GGA-PBEsol predicts that the band of the symmetric C-H stretch of CH3 bonded to Si (3 modes per cell) at the reacting site before the step O-SiMe3* + MoO2Cl2 → O-MoO2Cl* + SiMe3Cl (earlier: SiMe3(NMe2) binds at O-H and loses NMe2 as HNMe2) on hydroxylated α-cristobalite SiO2(101) (single silanols, 4.9 OH/nm²) (1.6 nm² cell) has a mean length of the stretching bonds of 1.104 Å.